Computed values

Task: estimate the harmonic transition-state theory on r2SCAN+rVV10//rev-vdW-DF2 result for CH₃CH₂OH* decomposition to CH₃CH₂O* + H* over Rh(111) in the presence of coadsorbed ethylcyclopentadienyl (EtCp) at 1.9 nm⁻² (cell cross-section 1.57 nm^2) (remark: the same calculation in rev-vdW-DF2 missed its lab check on clean surfaces' barriers; the slab's lower magnetic state isn't used).
Answer: lg(k_fwd/s⁻¹) at 200 °C 8.0, lg(k_fwd/s⁻¹) at 300 °C 8.7, lg(k_fwd/s⁻¹) at 400 °C 9.2 and log10 of the reverse rate constant in s⁻¹ at 300 °C, per site at unit coverages 6.2

Q: What does harmonic transition-state theory on RPBE//rev-vdW-DF2 give for Al(CH₃)ClI* → Al(CH₃)I* + Cl* on the Al-terminated D0₂₃ ZrAl₃(110) surface?
A: The lg(k_fwd/s⁻¹) at 200 °C is 11.9, the lg(k_fwd/s⁻¹) at 300 °C is 12.1, the lg(k_fwd/s⁻¹) at 400 °C is 12.2, the log10 of the reverse rate constant in s⁻¹ at 300 °C, per site at unit coverages is 11.1 and the log₁₀ of the surface reaction probability per collision from the gas phase at 300 °C is 0.0.

Task: estimate the harmonic transition-state theory on RPBE//rev-vdW-DF2 result for the reaction CH3CH2CH3* → CH3CH2CH2* + H* on Co/Si-terminated CoSi2(110) (remark: the reactant is unbound in this method, so this means little).
Answer: lg(k_fwd/s⁻¹) at 200 °C 0.3, lg(k_fwd/s⁻¹) at 300 °C 2.3 and lg(k_fwd/s⁻¹) at 400 °C 3.7

Task: estimate the harmonic transition-state theory on optB88-vdW//rev-vdW-DF2 result for dissociation of adsorbed CH₃O into CH₃* and O* on Al-terminated NiAl(100) (remark: the same calculation in rev-vdW-DF2 missed its lab check on barriers).
Answer: lg(k_fwd/s⁻¹) at 200 °C -0.8, lg(k_fwd/s⁻¹) at 300 °C 1.8, lg(k_fwd/s⁻¹) at 400 °C 3.6 and log10 of the reverse rate constant in s⁻¹ at 300 °C, per site at unit coverages -11.4